{"formula": "the reaction HCHO* → HCO* + H* on Al-terminated γ-TiAl(110)", "xc": "optB88-vdW//rev-vdW-DF2", "remark": "the same calculation in rev-vdW-DF2 missed its lab check", "activation energy from the adsorbed reactant [eV]": 0.87, "transition-state energy referenced to the vapor-phase reactant [eV]": -1.38}
{"formula": "zirconium diboride", "sg": "P6/mmm, No. 191", "case": "Al diffusion by exchange with a vacancy, on Zr's site, paired with a vacancy of Zr", "xc": "RPBE on r2SCAN geometries", "remark": "not checked against measurements; may not be converged with the cell's size", "vacancy–solute binding energy, positive for attraction [eV]": 0.04}
{"formula": "pentatitanium trisilicide", "sg": "P63/mcm, No. 193", "case": "Si self-interstitial", "xc": "PBEsol + transition-state theory with r2SCAN vibrations", "remark": "the same calculation in r2SCAN missed its lab check on diffusion in compounds", "log10(D_defect,c / cm² s⁻¹) at 300 °C": -22.2}
{"formula": "gas-phase reaction TaCl5 + H2 → TaHCl4 + HCl", "xc": "transition-state theory on r2SCAN-D4//PBE0-D3(BJ)", "remark": "not checked against measurements; the saddle lies below the separated products", "log10 of the pseudo-first-order rate coefficient (s⁻¹) at 200 °C under 100 Pa of the co-reactant": -8.0, "log10 of the pseudo-first-order rate coefficient (s⁻¹) at 300 °C under 100 Pa of the co-reactant": -5.9, "log10 of the pseudo-first-order rate coefficient (s⁻¹) at 400 °C under 100 Pa of the co-reactant": -4.4}
{"formula": "Mo(110)-(2×1) with 0.5 ML of O in threefold hollow sites", "case": "N atom (in C6H18N3Ti; bonded to 2 C and Ti; one of 2 alike) of the adsorbed product of the step Ti(NMe2)4 → Ti(NMe2)3* + NMe2*, coverage 0.89 per nm²", "xc": "r2SCAN on r2SCAN+rVV10 geometries", "remark": "the product may have lower forms", "Bader charge on N in the ground state [e]": -1.23, "Bader charge on N in the core-hole state, including the charge of the hole [e]": -1.17, "extra electrons in the adsorbate's Bader volumes with the core hole relative to the ground state (overestimate of charge transfer)": 0.65}
{"formula": "amorphous In-Ga oxide (In:Ga = 1:1)", "case": "In atom (bonded to 5 O; 3.45 Å from the defect) at an O vacancy holding one H (charge -1; as H on metal; the missing O was bonded to 1 In and 2 Ga; nearest metals Ga at 1.9 Å, Ga at 2.0 Å, In at 2.2 Å, In at 3.1 Å and Ga at 3.2 Å)", "xc": "DFT (r2SCAN)", "remark": "such values missed their lab check, which had only other elements; a learned potential made the glass; it may ionize in a larger cell; metals trap two of the electrons, and in HSE06 such forms are almost never as stable as charge +1", "¹¹⁵In quadrupolar coupling constant C_Q [MHz]": -255, "electric-field-gradient (EFG) asymmetry η": 0.36}
{"formula": "bare Cu(111) slab", "case": "reaction Ta(NMe2)5 → Ta(NMe2)4* + NMe2* (Ta(NMe2)5 = pentakis(dimethylamido)tantalum) at a full inhibitor layer of butanethiol (bound by BuSH → C4H9S* + ½ H2; 6.1 per nm²), 1.48 nm² cell", "xc": "optB88-vdW//r2SCAN+rVV10", "remark": "not checked against measurements; a product has no bond to the surface, and might desorb; a surface atom is drawn up, over an unknown barrier", "reaction energy to the adsorbed products, relative to the separated reactants [eV]": 1.80}
{"formula": "thermal ALD of Ni2Si on Ni-terminated δ-Ni2Si(100) (axes b < a < c) from Ni(EtCp)2, then SiHCl3, then H2", "case": "doses: 10 Pa for 2 s then 100 Pa for 10 s then 100 Pa for 10 s, with 5 s purges", "xc": "a mean-field microkinetic model on r2SCAN+rVV10//rev-vdW-DF2 (worse than guessing on published processes)", "remark": "this model missed its lab check; growth from the precursor alone may be false; the model has no sink for the precursor's carbon, so any that stays limits growth; no sign that the precursor is stable", "maximum ALD window temperature in a 50–400 °C scan [°C]": 400}
{"formula": "surface reaction MoF2(ads) + H(ads) → MoF(ads) + HF(ads) on Si-terminated hexagonal MoSi2(10-11)", "xc": "harmonic transition-state theory on rev-vdW-DF2", "remark": "this method missed its lab check on barriers; the saddle is only one stage's, and another may be higher; DFT didn't follow the whole path", "log₁₀(k1/s⁻¹), forward step, per site with θ = 1 for each adsorbed reactant, T = 200 °C": -0.5, "log₁₀(k1/s⁻¹), forward step, per site with θ = 1 for each adsorbed reactant, T = 300 °C": 2.1, "log₁₀(k1/s⁻¹), forward step, per site with θ = 1 for each adsorbed reactant, T = 400 °C": 3.9, "log10 of the reverse reaction rate per site in s⁻¹ at unit coverages and 300 °C": 8.9}
{"formula": "low-cristobalite SiO2 (101) facet terminated by single silanols at 4.9/nm²", "case": "adsorbed product of the step O-TaCl4* + H2O → O-TaCl3(OH)* + HCl (earlier: TaCl5 binds at O-H and loses Cl as HCl), coverage 0.61 per nm²", "xc": "r2SCAN on r2SCAN+rVV10 geometries", "remark": "the product may have lower forms", "ΔE_vac relative to the adsorbate-free surface [eV]": 0.16}
{"formula": "monoclinic hafnia", "case": "N replacing O, on the O site with 3 Hf neighbours at a mean 2.08 Å, net spin 0 μB at charge +3 and 1 μB at charge +2, in a metastable form at charge +2", "xc": "hybrid DFT (HSE06)", "remark": "one charge is never the lowest (negative U); a lower electronic state was found; the host also self-traps holes; such energies were too low in their lab check", "Franck-Condon photoionization energy for hole release from charge +3 [eV]": 5.39}
{"formula": "[GaF(H2O)5]2+ in water", "case": "octahedral, singlet", "xc": "ωB97M-V/SMD//B3LYP-D4 with no outer waters", "Wiberg bond index (WBI) between Ga and F": 0.56, "smallest WBI between Ga and a coordinated water molecule": 0.37, "greatest Ga–Ow Wiberg index among the water ligands": 0.38}